DFT results

## NbW3S8 [P-6m2], at 1.5 GPa
PBE+D3(BJ) results
a: 3.174 angstrom
c: 23.68 angstrom
theoretical density: 7.239 g cm⁻³
average nearest-neighbor distance: 2.415 angstrom
min. W–1NN distance: 2.408 angstrom
maximum first-shell W–neighbour separation r$_{max}$: 2.409 angstrom

## SrCeAlO$_4$ [No. 107]
PBEsol results
highest spin magnetic moment among all atomic sites: 0.836 μB